Calculations on monoclinic Ge2Bi2Te3Se3 [Cm] with SCAN+rVV10 yield a GeBiTe3–GeBiSe3 mixing energy (P-31m endmembers as reference) of 8.139 meV atom⁻¹.